Calculations on TiWO5 (space group Pmn21) with PBEsol yield a lattice constant a of 3.779 angstrom, a cell length b of 3.865 angstrom, a cell length c of 12.53 angstrom, a calculated density of 5.659 g/cm³, a mean NN distance of 1.803 angstrom and a closest atom–atom distance of 1.694 angstrom.